First-principles data

Cs2Ag3In (Pmma) by r2SCAN meta-GGA => resistivity at 300 K of a square wire 8 nm wide in r2SCAN, with any correction for spin-orbit coupling 128.7 μΩ cm, Drude lifetime of the electrons at 300 K in r2SCAN, with any correction for spin-orbit coupling 34.3 fs, phonon-limited resistivity at 77 K by Ziman's formula in r2SCAN, with any correction for spin-orbit coupling 12.64 μΩ cm, plasma energy in r2SCAN, with any correction for spin-orbit coupling 1.60 eV, rise of the phonon-limited resistivity with temperature at 300 K in r2SCAN, with any correction for spin-orbit coupling 0.339 % per K, ratio of the highest to the lowest resistivity by direction 1.10
MoNb₃ (Fm3̄m, cubic) by r2SCAN meta-GGA => resistivity at 300 K of a square wire 8 nm wide in r2SCAN, with any correction for spin-orbit coupling 18.6 μΩ cm, Drude lifetime of the electrons at 300 K in r2SCAN, with any correction for spin-orbit coupling 5.6 fs, phonon-limited resistivity at 77 K by Ziman's formula in r2SCAN, with any correction for spin-orbit coupling 1.72 μΩ cm, plasma energy in r2SCAN, with any correction for spin-orbit coupling 8.61 eV, rise of the phonon-limited resistivity with temperature at 300 K in r2SCAN, with any correction for spin-orbit coupling 0.365 % per K, ratio of the highest to the lowest resistivity by direction in r2SCAN, with any correction for spin-orbit coupling 1.00
ZrPd2P2 (P-3m1) by r2SCAN meta-GGA => resistivity at 300 K of a square wire 8 nm wide in r2SCAN, with any correction for spin-orbit coupling 30.8 μΩ cm, Drude lifetime of the electrons at 300 K in r2SCAN, with any correction for spin-orbit coupling 6.2 fs, phonon-limited resistivity at 77 K by Ziman's formula in r2SCAN, with any correction for spin-orbit coupling 3.55 μΩ cm, plasma energy in r2SCAN, with any correction for spin-orbit coupling 5.78 eV, rise of the phonon-limited resistivity with temperature at 300 K 0.372 % per K, ratio of the highest to the lowest resistivity by direction in r2SCAN, with any correction for spin-orbit coupling 1.19
Cu₂LaSi₂ (I4/mmm, tetragonal) by r2SCAN meta-GGA => resistivity at 300 K of a square wire 8 nm wide in r2SCAN, with any correction for spin-orbit coupling 27.8 μΩ cm, Drude lifetime of the electrons at 300 K in r2SCAN, with any correction for spin-orbit coupling 15.0 fs, phonon-limited resistivity at 77 K by Ziman's formula 1.84 μΩ cm, plasma energy in r2SCAN, with any correction for spin-orbit coupling 5.03 eV, rise of the phonon-limited resistivity with temperature at 300 K in r2SCAN, with any correction for spin-orbit coupling 0.378 % per K, ratio of the highest to the lowest resistivity by direction in r2SCAN, with any correction for spin-orbit coupling 1.08
Al₅Ag₁₂Sr₂ (R3̄m, rhombohedral) by r2SCAN meta-GGA => resistivity at 300 K of a square wire 8 nm wide in r2SCAN, with any correction for spin-orbit coupling 43.9 μΩ cm, Drude lifetime of the electrons at 300 K in r2SCAN, with any correction for spin-orbit coupling 16.8 fs, phonon-limited resistivity at 77 K by Ziman's formula in r2SCAN, with any correction for spin-orbit coupling 3.10 μΩ cm, plasma energy in r2SCAN, with any correction for spin-orbit coupling 4.09 eV, rise of the phonon-limited resistivity with temperature at 300 K in r2SCAN, with any correction for spin-orbit coupling 0.357 % per K, ratio of the highest to the lowest resistivity by direction in r2SCAN, with any correction for spin-orbit coupling 1.18
Nb₇B₄C₄ (Immm, orthorhombic) by r2SCAN meta-GGA => resistivity at 300 K of a square wire 8 nm wide in r2SCAN, with any correction for spin-orbit coupling 36.7 μΩ cm, Drude lifetime of the electrons at 300 K in r2SCAN, with any correction for spin-orbit coupling 12.0 fs, phonon-limited resistivity at 77 K by Ziman's formula in r2SCAN, with any correction for spin-orbit coupling 2.92 μΩ cm, plasma energy in r2SCAN, with any correction for spin-orbit coupling 3.83 eV, rise of the phonon-limited resistivity with temperature at 300 K in r2SCAN, with any correction for spin-orbit coupling 0.420 % per K, ratio of the highest to the lowest resistivity by direction in r2SCAN, with any correction for spin-orbit coupling 3.34
Rh₄Ge₃As (Pm, monoclinic) by r2SCAN meta-GGA => resistivity at 300 K of a square wire 8 nm wide in r2SCAN, with any correction for spin-orbit coupling 26.4 μΩ cm, Drude lifetime of the electrons at 300 K in r2SCAN, with any correction for spin-orbit coupling 9.1 fs, phonon-limited resistivity at 77 K by Ziman's formula in r2SCAN, with any correction for spin-orbit coupling 9.01 μΩ cm, plasma energy in r2SCAN 3.45 eV, rise of the phonon-limited resistivity with temperature at 300 K in r2SCAN, with any correction for spin-orbit coupling 0.348 % per K, ratio of the highest to the lowest resistivity by direction in r2SCAN, with any correction for spin-orbit coupling 10.68
Zr₇Sc (Immm, orthorhombic) by r2SCAN meta-GGA => resistivity at 300 K of a square wire 8 nm wide in r2SCAN, with any correction for spin-orbit coupling 83.7 μΩ cm, Drude lifetime of the electrons at 300 K in r2SCAN, with any correction for spin-orbit coupling 12.8 fs, phonon-limited resistivity at 77 K by Ziman's formula in r2SCAN, with any correction for spin-orbit coupling 10.32 μΩ cm, plasma energy in r2SCAN, with any correction for spin-orbit coupling 2.51 eV, rise of the phonon-limited resistivity with temperature at 300 K in r2SCAN, with any correction for spin-orbit coupling 0.355 % per K, ratio of the highest to the lowest resistivity by direction in r2SCAN, with any correction for spin-orbit coupling 1.26
In₄AsSe₃ (I4/mmm, tetragonal) by r2SCAN meta-GGA => resistivity at 300 K of a square wire 8 nm wide in r2SCAN, with any correction for spin-orbit coupling 35.8 μΩ cm, Drude lifetime of the electrons at 300 K 4.96 fs, phonon-limited resistivity at 77 K by Ziman's formula in r2SCAN, with any correction for spin-orbit coupling 5.17 μΩ cm, plasma energy in r2SCAN 6.20 eV, rise of the phonon-limited resistivity with temperature at 300 K in r2SCAN, with any correction for spin-orbit coupling 0.345 % per K, ratio of the highest to the lowest resistivity by direction in r2SCAN, with any correction for spin-orbit coupling 1.15
Cr3Si-type AlMo₃ by r2SCAN meta-GGA => resistivity at 300 K of a square wire 8 nm wide in r2SCAN, with any correction for spin-orbit coupling 44.9 μΩ cm, Drude lifetime of the electrons at 300 K 13.0 fs, phonon-limited resistivity at 77 K by Ziman's formula in r2SCAN, with any correction for spin-orbit coupling 2.16 μΩ cm, plasma energy in r2SCAN 4.20 eV, rise of the phonon-limited resistivity with temperature at 300 K in r2SCAN, with any correction for spin-orbit coupling 0.387 % per K, ratio of the highest to the lowest resistivity by direction in r2SCAN, with any correction for spin-orbit coupling 1.00
cubic Laves phase Cu₂Mg by r2SCAN meta-GGA => resistivity at 300 K of a square wire 8 nm wide in r2SCAN, with any correction for spin-orbit coupling 14.8 μΩ cm, Drude lifetime of the electrons at 300 K in r2SCAN, with any correction for spin-orbit coupling 17.5 fs, phonon-limited resistivity at 77 K by Ziman's formula in r2SCAN, with any correction for spin-orbit coupling 0.71 μΩ cm, plasma energy in r2SCAN, with any correction for spin-orbit coupling 7.74 eV, rise of the phonon-limited resistivity with temperature at 300 K 0.365 % per K, ratio of the highest to the lowest resistivity by direction in r2SCAN, with any correction for spin-orbit coupling 1.00
Zn₉Mg₂Ca₃ (Immm, orthorhombic) by r2SCAN meta-GGA => resistivity at 300 K of a square wire 8 nm wide in r2SCAN, with any correction for spin-orbit coupling 33.2 μΩ cm, Drude lifetime of the electrons at 300 K in r2SCAN, with any correction for spin-orbit coupling 11.4 fs, phonon-limited resistivity at 77 K by Ziman's formula in r2SCAN, with any correction for spin-orbit coupling 3.90 μΩ cm, plasma energy in r2SCAN, with any correction for spin-orbit coupling 4.41 eV, rise of the phonon-limited resistivity with temperature at 300 K in r2SCAN, with any correction for spin-orbit coupling 0.355 % per K, ratio of the highest to the lowest resistivity by direction in r2SCAN, with any correction for spin-orbit coupling 1.47